crystal, symmetry, experiment, functional, result
GeOsRe₃Tc₅, "Pm, No. 6", -, r2SCAN meta-GGA, shear modulus μ 126 GPa; Young's modulus 335 GPa
At₄CsRb₂Tl, "R3̄m, No. 166", -, r²SCAN+rVV10, shear modulus μ 8 GPa; Young's modulus 21 GPa
GaMg₃N₃, "C2/m, No. 12", -, r2SCAN meta-GGA, shear modulus μ 81 GPa; Young's modulus 201 GPa
Cl₂CsI, "R3̄m, No. 166", -, r2SCAN meta-GGA, shear modulus μ 6 GPa; Young's modulus 16 GPa
MgSn₃Te₄, "Pm3̄m, No. 221", -, r²SCAN+rVV10, shear modulus μ 31 GPa; Young's modulus 77 GPa
C₈K₃N₁₆Ti₄, "P3̄m1, No. 164", -, r2SCAN meta-GGA, shear modulus μ 24 GPa; Young's modulus 63 GPa
Ni₄Pd, "Cm, No. 8", -, r²SCAN+rVV10, shear modulus μ 92 GPa; Young's modulus 242 GPa
As₂Ca₅F₁₀MgMn₂, "R3̄m, No. 166", -, r²SCAN+U, shear modulus μ 32 GPa; Young's modulus 84 GPa
GeNiPd, "Pnma, No. 62", -, r2SCAN meta-GGA, shear modulus μ 49 GPa; Young's modulus 135 GPa
Pd₃RhSe₄, "P2/m, No. 10", -, r2SCAN meta-GGA, shear modulus μ 22 GPa; Young's modulus 60 GPa
FeGeMnO₄, "Pnma, No. 62", -, r²SCAN+U+rVV10, shear modulus μ 48 GPa; Young's modulus 127 GPa
BiGaO₄, "I4₁md, No. 109", -, r2SCAN meta-GGA, shear modulus μ 75.7 GPa; Young's modulus 198 GPa
MgSiO3, P21, "MgSiO3 (orthorhombic perovskite, Pnma): shear modulus = 184 GPa; MgSiO3 (phase not stated): Young's modulus = 90 GPa (ceramic)", r2SCAN meta-GGA, shear modulus μ 35 GPa; Young's modulus 88 GPa
BaBi₂CdIn, "R3̄m, No. 166", -, r2SCAN meta-GGA, shear modulus μ 16 GPa; Young's modulus 42 GPa
FLuO, "P2₁/c, No. 14", -, r2SCAN meta-GGA, shear modulus μ 62 GPa; Young's modulus 163 GPa
Mn₃Pd, "P6₃/mmc, No. 194", -, r2SCAN meta-GGA, shear modulus μ 55 GPa; Young's modulus 140 GPa
Co₃NiSi₈, "Pm3̄m, No. 221", -, r2SCAN meta-GGA, shear modulus μ 86 GPa; Young's modulus 225 GPa
O₂PbZr₂, "I4/mmm, No. 139", -, r2SCAN meta-GGA, shear modulus μ 40.5 GPa
Ti5Si3C, P63/mcm, -, r2SCAN meta-GGA, shear modulus μ 120 GPa; Young's modulus 287 GPa
ZrOS, Pnma, -, r2SCAN meta-GGA, shear modulus μ 63 GPa; Young's modulus 157 GPa
CrN₃Th₂, "Immm, No. 71", -, r2SCAN meta-GGA, shear modulus μ 115 GPa; Young's modulus 290 GPa
TaBeB, P-62m, -, r2SCAN meta-GGA, shear modulus μ 154 GPa; Young's modulus 380 GPa
Li2CrNbV2O8, C2/c, -, r²SCAN+U, shear modulus μ 66 GPa; Young's modulus 168 GPa
Fe₁₀Nb₃Sn₅Ti₂, "Imm2, No. 44", -, r2SCAN meta-GGA, shear modulus μ 55 GPa; Young's modulus 146 GPa
Be6Al2O9, P-31m, -, r2SCAN meta-GGA, shear modulus μ 154 GPa; Young's modulus 372 GPa
GaSnTe, "R3̄m, No. 166", -, r²SCAN+rVV10, shear modulus μ 16 GPa; Young's modulus 40 GPa
AsFeInO₅Zr₂, "P2₁/c, No. 14", -, r2SCAN meta-GGA, shear modulus μ 47 GPa; Young's modulus 126 GPa
BaO₆Ru₂, "P3̄1m, No. 162", -, r2SCAN meta-GGA, shear modulus μ 38 GPa; Young's modulus 100 GPa
B₂Mn₄Si, "Cmmm, No. 65", -, r2SCAN meta-GGA, shear modulus μ 99 GPa; Young's modulus 231 GPa
Ge₇Rh₃, "Im3̄m, No. 229", -, r2SCAN meta-GGA, shear modulus μ 69 GPa; Young's modulus 177 GPa
Cl₁₁Mo₂Ni₂, "P1̄, No. 2", -, r²SCAN+U+rVV10, shear modulus μ 7 GPa; Young's modulus 17 GPa
Ti13Mn5Cu6O4, C2/m, -, r2SCAN meta-GGA, shear modulus μ 91 GPa; Young's modulus 226 GPa